Computed values

ordered MgSn0.5Ge0.5N2 (#7) was studied in PET-MAD-S 1.6 (machine-learned potential), where its Hill shear modulus equals 77.66 GPa and its Hill Young's modulus EH equals 196.2 GPa.

ordered Sn0.125Si0.875 (#6) (ε_biax = -1% in the (001) plane) was studied in PBE, where its V/N equals 22 Å3/atom.

GaVO4 (Cmmm) was studied in PET-OMAD-S (machine-learned potential), where its bulk modulus B0 equals 193 GPa.

SrTiO3 (#38) (uniaxial strain ∥ [001]: +3%) was studied in PBEsol, where its strain energy per atom equals 6.675 meV atom⁻¹ and its uniaxial stress σ (positive in tension) equals 5.748 GPa.